surface reaction HCOOH_ads → HCO_ads + OH_ads on Ru(10-15) with an O precoverage of 8.9 × 10¹⁴ atoms/cm², slab cell with a surface area of 1.35 nm² by harmonic transition-state theory on rev-vdW-DF2 (remark: this method missed its lab check on clean surfaces' barriers; the barrier may be too high, as the path starts above the reactants' lowest state; the layer rearranges into a higher form than its reference, and a lower one may exist; the search may have missed a lower arrangement of the layer; any barrier to entering the layer is left out) -> base-10 logarithm of the reaction probability per incident gas molecule at 300 °C, if not blocked by the layer -7.0